Calculated properties

the reaction of adsorbed HF with adsorbed O to form adsorbed OH and adsorbed F on molybdenum (110) was studied in rev-vdW-DF2, where its F–H distance in the transition state, breaking bond equals 1.14 Å, its H–O distance in the transition state, forming bond equals 1.24 Å, its ν_imag of the transition state (magnitude, slab frozen) equals 466 1/cm, its net Bader charge of the adsorbate at the transition state equals -1.23 e and its zero-point energy correction to the forward activation energy equals -0.03 eV. the reaction HF* → F* + H* on Al-terminated γ-TiAl(110) was studied in rev-vdW-DF2, where its F–H distance in the transition state, breaking bond equals 1.14 Å, its ν_imag of the transition state (magnitude, slab frozen) equals 808 1/cm, its net Bader charge of the adsorbate at the transition state equals -0.61 e and its zero-point energy correction to the forward activation energy equals -0.12 eV. the reaction HF* + O* → OH* + F* on Si-terminated tetragonal WSi₂(112) was studied in rev-vdW-DF2 (remark: the saddle is mainly another motion than the bond's breaking), where its F–H distance in the transition state, breaking bond equals 0.96 Å, its H–O distance in the transition state, forming bond equals 1.62 Å, its ν_imag of the transition state (magnitude, slab frozen) equals 26 1/cm, its net Bader charge of the adsorbate at the transition state equals -1.67 e and its zero-point energy correction to the forward activation energy equals 0.03 eV.